First-principles data

Calculations on vanadium on the Si site neighboring S on the C site in 4H-carborundum (4H polytype, charge +2, spin 1/2, on the quasi-cubic site of C and the quasi-cubic site of Si, about Cs symmetry, nucleus: Si with 4 C at 1.86 to 1.90 Å, 3.23 Å from the atom with the most spin, mean of 2 alike) with HSE yield a site spin magnetisation (Voronoi-cell integration) of 0.003 electrons, a s contribution to the site's PAW-sphere spin magnetisation of 0.001 electrons and a p-orbital spin population in the atom's PAW sphere of 0.001 electrons.